According to r2SCAN+rVV10, amorphous Ge50Sb15Sn5Te30 (remark: a learned potential made the glass; its conductivities tend to be high) has a Cahill–Pohl κ_min at 300 K of 0.36 W/m-K, a Cahill-Pohl minimum thermal conductivity at high temperature of 0.37 W/m-K, a longitudinal speed of sound of 2.98 km s⁻¹ and a shear wave velocity of 1.68 km s⁻¹. According to r2SCAN+rVV10, amorphous Hf50Lu50 oxide (remark: a learned potential made the glass; this method failed its lab check; its conductivities tend to be low) has a k_AF (T = 300 K) of 0.748 W/m-K and a thermal diffusivity α at 300 K of 0.310 mm²/s. According to r2SCAN with HSE06's shift, glassy Hf-Bi-Ba-Te-O (cation ratio Hf:Bi:Ba:Te = 59:14:6:21) (remark: a learned potential made the glass) has a computed E_Tauc of 3.925 eV and a refractive index at 633 nm of 2.076. According to r2SCAN+rVV10, glassy Hf-doped In2O3 (9 cation % Hf) (remark: a learned potential made the glass) has a phonon heat capacity C_v(100 K) in the harmonic approximation of 0.159 J/(g K), a phonon heat capacity C_v(150 K) in the harmonic approximation of 0.229 J/(g K), a phonon heat capacity C_v(200 K) in the harmonic approximation of 0.283 J/(g K), a phonon heat capacity C_v(250 K) in the harmonic approximation of 0.321 J/(g K), a phonon heat capacity C_v(300 K) in the harmonic approximation of 0.348 J/(g K) and a phonon heat capacity C_v(400 K) in the harmonic approximation of 0.381 J/(g K).